O-precovered Ru(0001) (0.25 ML, hcp sites, 2×2), O atom (bonded to C, and to 2 Ru of the surface) of intact adsorbed butanal, at a coverage of 0.99/nm²
functional: r2SCAN on r2SCAN+rVV10 geometries
atoms-in-molecules (AIM) charge on O in the ground state: -1.00 e
Bader atomic charge q(O) in the core-hole final state, hole charge counted: -0.69 e
change in adsorbate Bader electron population from the ground state to the core-hole state (overestimates electron transfer): 0.74